Formula; Symmetry; System; Functional; Remark; Result
Ga5PAs3Sb(010) surface; Imm2, #44; t_film = 6.1 Å; r2SCAN; -; surface energy per unit area 0.73 J m-2
InNiPdY; -; (110) slab, ~9 Å thick, outermost In replaced by Pb; TASK; -; D(E) averaged from about 0.2 eV below to about 0.2 eV above E_F 0.610 states/eV per atom
CoTa4P; P4/mcc, #124; P-site Te (Te_{P}), 1/4 substitution; HSE06; -; D(E) averaged from about 0.4 eV below to about 0.4 eV above E_F 0.436 states/eV per atom
PtTaSe5; Cmcm, #63; -; LDA; -; D(E) averaged from about 0.4 eV below to about 0.4 eV above E_F 0.290 states/eV per atom
B2NP(110) surface; Pmc21, #26; t_film = 12.5 Å; WC; -; conduction band minimum below the vacuum level 4.16 eV
Sb2STe2; Pm, #6; two-dimensional crystal, layer number N = 1; LDA; doubtful: it includes the strain energy of another functional's geometry; formation energy per atom -0.11 eV/atom
Ga4TeSe3; P21/m, #11; Te-site I (I_{Te}), 1/4 substitution; HSE06+D3(BJ); -; "calculated largest energy gap near the Fermi level 1.185 eV; calculated energy of the lowest unoccupied state relative to the highest occupied state 0.000 eV"
Ir7Nb5; Pmm2, #25; -; PBEsol; -; D(E) averaged from about 0.4 eV below to about 0.4 eV above E_F 0.803 states/eV per atom
K2Na2ZnCd3Bi2Sb2; Cm; -; PET-OMat-S (machine-learned potential); -; "Hill-averaged shear modulus G_H 10.10 GPa; modulus of elasticity (Hill average) 25.77 GPa; max. Γ phonon freq. (computed cell) 168.7 1/cm; mixing enthalpy with respect to P3m1 KNaCd2BiSb and P3m1 KNaZn2BiSb 3.526 meV per atom; polycrystalline Poisson's ratio ν (Hill average) 0.275; longitudinal sound velocity v_l (polycrystalline) 2.514 km/s"
SnLa2Ge2; P4/mbm, #127; -; BLYP; -; D(E) averaged from about 0.4 eV below to about 0.4 eV above E_F 0.470 states/eV per atom
stannite-type CuMn2InSe4; I-42m; neutral Mn interstitial, 32-atom cell; r2SCAN; -; largest displacement of a host atom 1.794 angstrom
CuRb2Cl2Br2(001) surface; Cmce, #64; t_film = 3.6 Å; r2SCAN; -; IP 6.02 eV
Nb6Ta2AsP7; Pm, #6; neutral Nb self-interstitial (Nb_{i}), 32-atom simulation cell, with respect to the elemental phases; BEEF-vdW; -; defect formation enthalpy ΔH_f 5.62 eV
Ir2Ti2Y; -; (100) slab, thickness ≈ 8 Å, indices referred to the ordered cell; PBEsol; -; "length of lattice vector a 4.196 angstrom; b 10.66 angstrom; mean nearest-neighbour distance 2.526 angstrom; vertical height h between the lowest and highest atoms 6.316 angstrom"
Zr3GeO8; I-42m, #121; O-site C (C_{O}) (4-fold site), 1/16 substitution; RS-DDH; -; "calculated largest energy gap near the Fermi level 3.067 eV; calculated energy of the lowest unoccupied state relative to the highest occupied state 3.067 eV; total magnetization of the cell 2 Bohr magnetons; maximum site-projected spin moment 0.776 Bohr magnetons"
SbS2; -; Te substituting for S (next to 1 Sb) in a sheet, 1 in 20; PBEsol; -; energy of substitution 0.60 eV
BaCu3O4; Cmmm; Ge substituting for Cu (site 2 of 2), 1 in 12; optPBE-vdW; doubtful: the moment doesn't fit the electron count, so bands are partly filled on this k-mesh; "total magnetization of the cell 2.54 Bohr magnetons; maximum site-projected spin moment 0.440 Bohr magnetons"
LiRbTeCl6(11-20) surface; P312, #149; t_film = 6.6 Å; HSE12s; -; calculated band gap 2.89 eV
CrMoCN; P-3m1; -; AM05; -; D(E) averaged from about 0.4 eV below to about 0.4 eV above E_F 0.406 states/eV per atom
Pd4Sr3Sb4; Pmmm, #47; neutral Sr self-interstitial (Sr_{i}), supercell of 33 atoms; AM05; -; D(E) averaged from about 0.4 eV below to about 0.4 eV above E_F 0.323 states/eV per atom
BiFe2CaO6; R3, #146; -; PBEsol; doubtful; formation energy per atom -1.68 eV/atom
Sn3Pb5Te8; Cmmm, #65; neutral vacant Sn site (Va_{Sn}) (site 2 of 2), 32-atom simulation cell, with respect to the elemental phases; HSE06; doubtful: it includes the strain energy of another functional's geometry; defect formation enthalpy ΔH_f 1.47 eV
La2Pd4NiSb3; P-4m2; neutral Ni-on-Sb antisite (5-fold site), 30-atom cell, from the pure elements; SevenNet-l3i5 (machine-learned potential); -; defect formation enthalpy ΔH_f 1.95 eV
Mg3Y3Ir2Zn; P31m; La substituting for Y, 1 in 9; r2SCAN+rVV10; doubtful: it includes the strain energy of another functional's geometry; energy of substitution 0.19 eV